First-principles data

Formula & Symmetry & Case & Method & Result \\
\hline
MoSi2-type Cr₂Al & - & sodium atom occupying a chromium lattice site, sublattice concentration 1/18 & SCAN+rVV10 & electronic density of states near the Fermi level (within about 0.4 eV) 0.706 states/eV per atom \\
ZrFe10Si2 & C2/m & - & DFT (r2SCAN) & electronic density of states near the Fermi level (within about 0.4 eV) 0.535 states/eV per atom; spin polarization ratio near the Fermi energy -17.86 %; largest atomic spin magnetic moment 2.844 μB \\